Calculated properties

Task: estimate the PBEsol ΔSCF on r²SCAN+rVV10 geometries result for a C atom (bonded to 3 H and C; one of 2 alike) of intact adsorbed GaEt3 on clean α-Al2O3(0001) (coverage 0.73 per nm²) (remark: its lab check passed, but had no case like this; at best metastable, as a reacted form is lower).
Answer: C 1s BE (vs. E_vac of the adsorbate-free surface, one-point calibration to experiment) 289.75 eV

Task: estimate the HSE06-D3(BJ)//r²SCAN+rVV10 result for the reaction [C6H5S]* + HfCl4 → Cl* + [C6H5S]HfCl3 at a full inhibitor layer of benzenethiol (bound by PhSH + NH2* → C6H5S* + NH3; 3.4 per nm²) on amorphous Si3N4 with surface densities of 4.3 NH2 and 4.3 NH per nm² (1.16 nm² cell) (remark: not checked against measurements; its edge-sharing tetrahedra may be unusually reactive; one patch of a glass that a learned potential made; the slab has a lower form).
Answer: ETS − E(separated reactants) 1.60 eV, activation barrier from the adsorbed state 2.17 eV, adsorbed-product state energy with respect to the isolated reactants 0.17 eV and net reaction energy with reactants and products at infinite separation 0.70 eV

Task: estimate the r²SCAN+rVV10 result for a surface Zn atom (bonded to 3 O, and to Cl of the adsorbate; 1.7 Å below the adsorbate-free surface's top heavy atom) beside reacted SiH2Cl2 (split into ClH2Si (on O and Zn) and Cl (on Ga)) on bare amorphous InGaZnO4 (coverage 0.86 per nm²) (remark: one small patch, and a learned potential made the glass; other products may be lower).
Answer: d_min(Zn–O) 1.90 angstrom, longest Zn–O bond 1.98 angstrom and Zn(surface)-Cl(adsorbate) bond distance 2.48 angstrom

Q: What does rev-vdW-DF2 give for SiBr3CH3* → SiBr2CH3* + Br* on Mo(110) (remark: not checked against measurements)?
A: The surface reaction energy ΔE, each adsorbate in its own cell is -1.38 eV.